Calculated properties

HSE06 gives substitutional yttrium on the tin site (Y_Sn) in cassiterite (SnO2) (charge 0, spin 1/2, about Cs symmetry, nucleus: Sn with 6 O at 1.99 to 2.15 Å, 2.15 Å from the atom with the most spin) (remark: the isotropic part lacks core polarization) a ¹¹⁹Sn isotropic hyperfine parameter of 105 MHz and an anisotropic part (A∥ − a)/2 of the ¹¹⁹Sn hyperfine interaction of 5.33 MHz.